Computed values

1. (001)-oriented polar orthorhombic HfO2 (space group Pca2_1) between short-circuited titanium-terminated TiN(111) electrodes, 8 cation planes thick, rock-salt TiN strained to fit the film, abrupt single-domain model, polarization counted from cubic fluorite, with 1/2 O removed and 1/2 N added for each outermost cation at its top interface, polarized away from the top interface: PBEsol with a finer k-mesh on r2SCAN+rVV10 geometries (remark: not checked against measurements; includes any change in the interface's reconstruction) energy change from the stoichiometric interface (relative to O2 and N2 at 0 K, uncorrected) 1.81 eV per O replaced